## O vacancy with added H and F near the interface of HfO2/SiO2 on Si0.75Ge0.25(001) strained to Si, a-SiO₂ region, distance d = 0.1 Å from interface 1, SiO₂ on the top Si₀.₇₅Ge₀.₂₅(001) face
r²SCAN results
remark: one site in one model; not checked against measurements
reaction energy for passivation exchanging atoms with gas-phase H₂ and F₂, Fermi level at mid-gap of Si₀.₇₅Ge₀.₂₅, exothermic negative: -4.21 eV
passivation reaction energy (negative if exothermic) from HF (Fermi level at mid-gap of Si0.75Ge0.25): -1.40 eV